Compound  Symmetry  Case  Functional  Result
rhombohedral AsCd4P2Rb  R-3m, no. 166  Se substitutional on P (Se_P), 12.5% Se  PBEsol  calculated energy gap between occupied and unoccupied states 0.000 eV
tetragonal Co2MoNi  I4/mmm, no. 139  -  PBEsol  electronic density of states near the Fermi level (within about 0.4 eV) 1.189 states/eV per atom
La5Pd2Al  Fmmm  -  MS1  electronic density of states near the Fermi level (within about 0.4 eV) 1.062 states/eV per atom
monoclinic manganese disulphide (MnS2)  Pm, no. 6  neutral H in an interstitial position (H_i), 24-atom cell  OFR2  electronic density of states near the Fermi level (within about 0.4 eV) 0.305 states/eV per atom; electron spin polarization in an energy window around E_F 16.42 %; cell spin magnetic moment 0.940 μB; maximum atom-resolved spin moment 2.769 μB